compound & symmetry & theory & remark & energy relative to the composition-weighted average of Ni$_{3}$Sn and Ni$_{3}$Sb in their P63/mmc forms [meV/atom] \\
\hline
Ni6SnSb & P-6m2 & WC & doubtful: it includes the strain energy of another functional's geometry & -3.8 \\